DFT results

Ga2Y3N5 (space group C2/m) by GGA-PBEsol → average nearest-neighbor distance at the 6-coordinate Y site 2.383 angstrom
AlY6N7 (space group C2/m) by GGA-PBE → average nearest-neighbor distance at the 6-coordinate Y site 2.428 angstrom
YScN2 (space group C2/m) by GGA-PBE → average nearest-neighbor distance at the 6-coordinate Y site 2.402 angstrom
YNbO4 (yttrium niobate) (space group P21/c) by r²SCAN → average nearest-neighbor distance at the 6-coordinate Y site 2.264 angstrom